Task: estimate the DFT-r2SCAN result for tetragonal ordered Ta₁.₅Nb₁.₅Sb (#99).
Answer: net magnetic moment 0.00 μB/atom

Q: What does DFT-r2SCAN give for monoclinic Al₂₂GdSi₆BO₄₈ (#6) (remark: the magnetic order is undecided)?
A: The net magnetic moment is 0.09 μB/atom.